Computed values

MgCd5Te6 in P2, Bi substituting for Cd (site 3 of 3), 1 in 10 by HSE06 => calculated maximum bandgap in the neighbourhood of the Fermi energy 1.274 eV, calculated electronic gap between occupied and empty levels 0.000 eV
tetragonal CeSbTe (101) in P4/nmm, film thickness 7.8 Å by PBEsol => electronic DOS in a window of about ±0.2 eV centered on the Fermi energy 3.085 states/eV per atom, spin polarization ratio near the Fermi energy 93.48 %, largest local magnetic moment (spin contribution) 0.822 μB
hexagonal BiMnMg₁₄ in P6̄m2, neutral magnesium vacancy (VMg) (next to 12 Mg), 32-site supercell, all Δμ = 0 relative to the elemental phases by HSE06 (remark: doubtful: it includes the strain energy of another functional's geometry) => formation energy 0.82 eV
YRh2PdGa4 in R-3m, (11-20) surface, 8.4 Å film by PBEsol => surface formation energy 1.44 J/m²
Zr₄Mg₅, thin film exposing the (101) face, thickness ≈ 8 Å, indexed as {103} in the underlying tetragonal cell by PBEsol => work function 3.67 eV
Mn6FeCo in P4/mmm, Cr substituting for Fe, 1 in 4 by PBEsol (remark: doubtful) => electronic DOS in a window of about ±0.4 eV centered on the Fermi energy 1.200 states/eV per atom, spin polarization ratio near the Fermi energy 5.96 %, net spin magnetic moment per cell 2.298 μB, largest local magnetic moment (spin contribution) 1.643 μB
CdZn3S2Te2 in P3m1, neutral S vacancy (next to 3 Cd and 1 Zn), 32-atom cell by r2SCAN => average nearest-neighbor outward relaxation at the defect site -0.340 Å, maximum host-atom displacement Δr_max 0.387 Å
Sc3AsTe3 in P21/m, (010) surface, 9.9 Å film by r2SCAN => mean nearest-neighbour (NN) spacing 2.739 Å, film thickness t from the outermost nuclear positions 11.99 Å, smallest interatomic separation 2.672 Å